Calculated properties

Q: What does r²SCAN+rVV10 give for a single Ir adatom on Si(111), with one F on each top Si atom (remark: an idealized termination)?
A: The minimum adatom–Si distance at the TS of the lowest-barrier hop is 2.21 angstrom, the perpendicular height at the transition state for the most favourable hop, referenced to the clean surface's highest atom is -0.68 angstrom and the Hirshfeld spin moment (absolute value) of the diffusing adatom at the top of the lowest hopping barrier is 0.44 Bohr magnetons.